Calculated properties

ScTaO4 [Pbcn]
functional: MACE-MPA-0 (machine-learned potential)
average volume per atom: 11.8 A^3/atom